Calculated properties

| formula | space group | functional | result |
|---|---|---|---|
| WFeMg2O6 | P21/c | r2SCAN+U shifted to the HSE06 gap | calculated absorption onset energy minus bandgap 0.11 eV; threshold energy for direct absorption of 10 per micrometer 3.44 eV; α_direct at λ = 589 nm 0.00 per μm; ideal PCE at 0.5 μm absorber thickness (direct transitions only) 13.3 % |
| BaLaCo4P4 | P4/mmm | DFT (r2SCAN) | free-carrier plasma frequency 3.56 eV; Fermi velocity v_F (rms) 4.28 ×10⁵ m/s; ρ_0λ product 17.7 ×10⁻¹⁶ Ω m²; minimum plasma frequency 1.42 eV; maximum Drude plasma frequency 4.25 eV; ρλ along the most favorable axis 12.5 ×10⁻¹⁶ Ω m² |
| InAu3Mg4Sr2 | P-4m2 | DFT (r2SCAN) | optical reflectivity R at 450 nm 67 %; optical reflectivity R at 550 nm 78 %; optical reflectivity R at 633 nm 79 %; optical reflectivity R at 650 nm 78 % |
| RhRuSrSb2 | I-4m2 | DFT (r2SCAN) | ruthenium 4d occupation number per atom 7.7; DOS-weighted average of E − E_F over occupied Ru 4d states -2.43 eV; rhodium 4d occupation number per atom 8.5; DOS-weighted average of E − E_F over occupied Rh 4d states -2.94 eV; antimony 5s occupation number per atom 1.6; DOS-weighted average of E − E_F over occupied Sb 5s states -10.39 eV |